According to DFT-PBEsol, Mn2FeCo in Pmm2 (+2% uniaxial strain along [001]) (remark: doubtful) has a volume of 10.1 Å³/atom.